Within DFT (r2SCAN), Cl at the Al position in intermetallic Al3Y in P63/mmc (remark: not checked against measurements) is found to have a formation energy relative to the most stable Cl site in the extreme Al-rich limit, where a native defect has zero formation energy of 0.36 eV.

A single additional Cl atom in intermetallic Al3Hf in I4/mmm (having taken the site of one Al, which it pushed off, D022 structure) was studied in RPBE (remark: not checked against measurements; may not be converged with the cell's size), where its formation energy relative to the most stable Cl site in the extreme Al-rich limit, where a native defect has zero formation energy equals 1.19 eV, its formation energy relative to the most stable Cl site in the extreme Hf-rich limit, where a native defect has zero formation energy equals 1.25 eV and its defect formation energy relative to the lowest-energy Cl site, with chemical potentials halfway between their extremes equals 0.89 eV.